Calculated properties

At the r²SCAN+rVV10 level, the (114) surface of CsI2 in I4/mmm shows a surface energy of 0.17 J/m².
According to DFT (r2SCAN), the orthorhombic Sr2Ga6O11 (031) surface in #58 (remark: may be polar) has a surface energy of 1.44 J/m².
According to r²SCAN+rVV10, the monoclinic Ag8In7IrTe8Se8 (021) surface in #5 has a surface energy of 0.44 J/m².
According to DFT (r2SCAN), a (010)-oriented surface of triclinic Ca2(Se2O5)(SeO3) in #2 has a surface energy of 0.12 J/m².
According to r²SCAN+rVV10, the rhombohedral TlLuTe2 (0001) surface in #166 (remark: may be polar) has a surface energy of 0.71 J/m².
At the r²SCAN+rVV10 level, the orthorhombic Ca5Sn2As6 (110) surface in #55 shows a surface energy of 0.83 J/m².
At the DFT (r2SCAN) level, the (20-21) surface of ZrRuAs in P-62m shows a surface energy of 1.59 J/m².
At the DFT (r2SCAN) level, the hexagonal Zr5Pt3 (11-22) surface in #193 shows a surface energy of 1.74 J/m².
At the r²SCAN+rVV10 level, the (01-13) surface of Ga2S3 in P-3m1 (remark: perhaps lowered by a distortion) shows a surface energy of 0.25 J/m².
At the DFT (r2SCAN) level, the (110) surface of Hg27PS26 in F-43m shows a surface energy of 0.25 J/m².
At the DFT (r2SCAN) level, the rhombohedral KCu4Se2 (11-20) surface in #166 shows a surface energy of 0.26 J/m².
At the DFT (r2SCAN) level, the (10-12) surface of Zn2InGaO5 in P63/mmc shows a surface energy of 1.31 J/m².